DFT results

| formula | system | theory | remark | length of the breaking Rh-O bond in the transition state [Å] | abs(ν_imag) at the TS, rigid slab [cm-1] | net Bader charge on the adsorbate in the activated complex [e] | E_ZPE(TS) − E_ZPE(IS) [eV] |
|---|---|---|---|---|---|---|---|
| the reaction Rh(acac)3* → Rh(acac)2* + acac* on Rh(111) precovered with 0.6 acac per nm² | 1.57 nm² cell, acac: acetylacetonate | rev-vdW-DF2 | an earlier saddle may be higher | 2.85 | 97 | -0.95 | -0.07 |